Calculations on Ag2HfPt3Se6 (P-3m1, No. 164) with HSE yield a calculated energy band gap of 0.18 eV.